First-principles data

| formula | space group | system | functional | result | experiment |
|---|---|---|---|---|---|
| NaBF4 | Pmn21 | - | r²SCAN | density 2.57 g/cm³; energy above competing phases 8 meV/atom | NaBF4 (Cmcm): density 2.47 g/cm³ (293.15 K) |
| Cs2GeS4 | C2/m | - | r2SCAN+rVV10 | density 3.49 g/cm³; energy above competing phases -9 meV/atom; cohesive energy 3.57 eV/atom | Cs2GeS4 (monoclinic): density 3.45 g/cm³ (calculated from lattice parameters, X-ray) |
| MgCu2-type SrAl2 | Fd-3m | - | PBE | magnetic moment 0.00 μB/atom | - |
| NaTi2O4 (sodium titanium oxide) | P1 | - | r2SCAN+U | magnetic moment 0.14 μB/atom | - |
| SrHI (strontium hydride iodide) | P4/nmm | - | HSEsol | magnetic moment 0.00 μB/atom | - |
| Mn-Cu compound MnCu | P4/nmm | - | r2SCAN+rVV10 | density 7.70 g/cm³; cohesive energy 3.81 eV/atom; states at Fermi level 0.44 per eV per atom | - |
| La2Lu2Hf3O12 (lanthanum lutetium hafnium oxide) | P1 | non-spin-polarized | PBE | density 8.60 g/cm³; cohesive energy 7.31 eV/atom | - |
| NaAlMo2O8 (sodium aluminum molybdate) | C2/c | - | r²SCAN | density 3.66 g/cm³; energy above competing phases -2 meV/atom; cohesive energy 5.63 eV/atom | density 3.638 g/cm³ (monoclinic, theoretical density from crystal structure) |
| beta-TiFeH | Pmma | - | r²SCAN | largest atomic moment 1.61 μB; magnetisation 0.39 T; size of the spin polarisation at Fermi level 29 %; lead of parallel spins over the best other order 51 meV per magnetic atom | - |
| LiMg2Cd2P3 (lithium magnesium cadmium phosphide) | P21/m | - | PBEsol | volume 21.3 Å³/atom | - |
| Mg2SnSiP4 | I-4 | - | r2SCANh | formation energy -0.48 eV/atom | - |
| K3As7 (potassium arsenide) | P1 | - | r2SCAN+rVV10 | volume 32.5 Å³/atom | - |
| Cs2KCeF6 | Fm-3m | - | HSE06 | theoretical least direct gap 3.66 eV | - |
| KMnO2 (potassium manganese oxide) | P21/m | - | HSE06 | largest atomic moment 3.27 μB; magnetisation 0.00 T; lead of parallel spins over the best other order -55 meV per magnetic atom | - |
| TaRhSn | P63mc | - | HSE06 | theoretical band gap 0.00 eV | - |
| BaAgAs (barium silver arsenide) | P63/mmc | - | HSE06 | magnetic moment 0.00 μB/atom | - |